{"compound": "GePd₅Re", "space_group": "No. 123", "method": "PET-OMat-S (machine-learned potential)", "volume [Å^3/atom]": 15.8}